First-principles data

transition-state theory on HSE06-D3(BJ)//r2SCAN+rVV10 predicts that H2 adsorbed on a-Si₃N₄ with chemisorbed MoO₂Br (NH₂: 4.3 nm⁻², NH: 4.3 nm⁻², formed via N-H* + MoO₂Br₂ → N-MoO₂Br* + HBr) (1.16 nm² cell) (remark: not checked against measurements; one patch of a glass that a learned potential made; the precursor's own reaction is doubtful; the slab has a lower form) has a Arrhenius activation energy of molecular desorption (250 °C) of 0.04 eV, a log10 of the rate constant of molecular desorption in s⁻¹ (150 °C) of 12.3, a log10 of the rate constant of molecular desorption in s⁻¹ (250 °C) of 12.4, a log10 of the rate constant of molecular desorption in s⁻¹ (350 °C) of 12.5 and a log10 of the rate constant of molecular desorption in s⁻¹ (450 °C) of 12.5.

transition-state theory on rev-vdW-DF2//r2SCAN+rVV10 predicts that bis(cyclopentadienyl)ruthenium adsorbed on a full inhibitor layer of bis(dimethylamino)dimethylsilane (bound by SiMe2(NMe2)2 + H* → SiC4H12N* + C2H7N; 0.7 per nm²) on SiOCH, modeled as methylated amorphous SiO₂ with 2.8 Si-CH₃ and 1.4 OH per nm² (1.45 nm² cell) (remark: not checked against measurements; one patch of a glass that a learned potential made; the slab may have a lower form; with estimated vibrations) has a Arrhenius activation energy of molecular desorption (250 °C) of 0.46 eV, a log10 of the rate constant of molecular desorption in s⁻¹ (150 °C) of 10.8, a log10 of the rate constant of molecular desorption in s⁻¹ (250 °C) of 11.9 and a log10 of the rate constant of molecular desorption in s⁻¹ (350 °C) of 12.6.